Computed values

1. β-GaSe (P63/mmc), +2% biaxial strain in the (10-10) plane, other dimensions held: rVV10 E_strain 4.363 meV/atom, average in-plane normal stress (+ tensile, − compressive) 1.273 GPa
2. chalcopyrite-type CuPN2, -3.6% uniaxial strain along [001]: DFT (r2SCAN) E_strain 8.211 meV/atom, applied uniaxial stress (σ > 0 for tension) -7.301 GPa
3. ordered Si0.5Sn0.5 (P6_3mc), -2% biaxial strain in the (0001) plane: DFT-PBEsol E_strain 10.04 meV/atom, average in-plane normal stress (+ tensile, − compressive) -3.075 GPa
4. Ge2Si (P-3m1), +0.75% biaxial strain in the (0001) plane: Tersoff (force field) E_strain 1.471 meV/atom, average in-plane normal stress (+ tensile, − compressive) 1.430 GPa
5. AlBNP (P3m1), +0.75% biaxial strain in the (0001) plane: DFT (r2SCAN) E_strain 1.721 meV/atom, average in-plane normal stress (+ tensile, − compressive) 3.346 GPa
6. Ti2Sn2Te3SSe4 (P1), +2.4% shear strain between [010] and [001]: DFT (r2SCAN) E_strain 0.622 meV/atom, τ 0.250 GPa
7. hcp Ag (P63/mmc), -2% biaxial strain in the (11-20) plane: PET-OMat-S (machine-learned potential) E_strain 4.679 meV/atom, average in-plane normal stress (+ tensile, − compressive) -2.061 GPa
8. 2H-tungsten disulphide (P6_3/mmc), +2% uniaxial strain along [1-100], other dimensions held: GFN1-xTB (tight binding) (remark: doubtful: it relaxed to a cell whose proportions differ from the given one's by over 8%) E_strain 4.154 meV/atom, applied uniaxial stress (σ > 0 for tension) 3.794 GPa
9. 2H-SnS2 (P-3m1), +3.6% shear strain between [0001] and [11-20]: SCAN+rVV10 E_strain 0.749 meV/atom, τ 0.261 GPa
10. wurtzite gallium(III) nitride, +1% biaxial strain in the (11-20) plane: DFT (LDA) E_strain 2.828 meV/atom, average in-plane normal stress (+ tensile, − compressive) 3.997 GPa
11. ordered Sn0.5Ge0.5Se2 (C2/m), +0.75% biaxial strain in the (100) plane: optB88-vdW E_strain 0.884 meV/atom, average in-plane normal stress (+ tensile, − compressive) 0.726 GPa
12. hafnium dioxide (Pca2_1), +1% biaxial strain in the (100) plane: DFT-PBEsol E_strain 2.991 meV/atom, average in-plane normal stress (+ tensile, − compressive) 4.344 GPa